* silver antimony sulfide [Fdd2]: r²SCAN shifted to the HSE06 gap refractive index at 589 nm for light polarized along a 4.20, index of refraction for b-polarized light (589 nm) 4.96, refractive index n in the crystallographic c direction at λ = 589 nm 4.11
* RuCu₂BiO₆ [C2/c]: r²SCAN+U ⟨q_Bader⟩(Bi) 1.86 e, ⟨q_Bader⟩(Cu) 1.19 e, ⟨q_Bader⟩(Ru) 2.16 e, ⟨q_Bader⟩(O) -1.07 e